Calculated properties

LAK predicts that a sheet of HgBiSeS2 has an IP of 5.18 eV.

r2SCAN meta-GGA predicts that a two-dimensional crystal of palladium selenite (PdSeO3) (in-plane strain: +3%, biaxial) has an IP of 5.74 eV.

HSE06 hybrid DFT predicts that a sheet of SbInSe2Te (on the lattice of SbGaSe2Te) (remark: doubtful) has an IP of 4.66 eV.

DFT (PBE) gives a two-dimensional crystal of molybdenum(VI) oxide (MoO3) an IP of 8.49 eV.

DFT (PBE) predicts that a two-dimensional crystal of ordered ZrS0.5Se1.5 has an IP of 5.61 eV.

DFT (PBE) predicts that a two-dimensional crystal of ordered Sb2Se1.5Te1.5 (uniaxial strain of +0.75% parallel to the shortest primitive vector) has an IP of 5.21 eV.

r²SCAN+D4 predicts that a sheet of Sb2AsPS8 has an IP of 5.80 eV.

WC predicts that a sheet of GeSe has an IP of 4.54 eV.

r2SCAN meta-GGA predicts that a two-dimensional crystal of germanium monotelluride (GeTe) (in-plane strain: -0.5%, biaxial) has an IP of 4.25 eV.

PBEsol+SOC gives a two-dimensional crystal of VReS4 (at the lattice parameters of MoReS4) an IP of 5.60 eV.

rSCAN predicts that a two-dimensional crystal of NbS2I2 has an IP of 5.82 eV.

DFT (PBE) predicts that a sheet of InGaS2 (on the lattice of InGaSe2) has an IP of 6.06 eV.

DFT (PBE) gives a sheet of InGaNb2S4Se4 (on the lattice of ScInNb2S4Se4) (remark: doubtful) an IP of 5.41 eV.

r2SCAN meta-GGA gives a two-dimensional crystal of In3TeSeS an IP of 6.04 eV.

DFT (PBEsol) gives a two-dimensional crystal of tin monoselenide (SnSe) (at the lattice parameters of GeSe) an IP of 4.12 eV.

TPSS gives a two-dimensional crystal of Bi2As2SeS3Te2 (remark: doubtful) an IP of 5.77 eV.

WC predicts that a two-dimensional crystal of ordered AlSe0.5S0.5 has an IP of 6.07 eV.

DFT (PBEsol) predicts that a two-dimensional crystal of Zr3Cl4F2 (εyy = +1.5%, other strain components zero, y in-plane and ⊥ shortest lattice vector) has an IP of 4.05 eV.

DFT (PBE) predicts that a two-dimensional crystal of ordered SnS0.5Se0.5 (uniaxial strain of +2.4% parallel to the shortest primitive vector) (remark: doubtful) has an IP of 4.33 eV.

DFT-LDA gives a two-dimensional crystal of AgCrP2Se6 (+1.2% in-plane uniaxial strain perpendicular to the shortest lattice vector) an IP of 5.45 eV.

HSE06@PBE gives a two-dimensional crystal of PdPtSe2S2 (uniaxial strain of +2.25% parallel to the shortest primitive vector) an IP of 5.99 eV.

PBE0@PBE gives a two-dimensional crystal of SiPH6F (remark: doubtful) an IP of 8.66 eV.

DFT (PBE) predicts that a two-dimensional crystal of Cd2ZnCl6 has an IP of 7.93 eV.

SCAN predicts that a two-dimensional crystal of AsSbS3 (remark: doubtful) has an IP of 5.88 eV.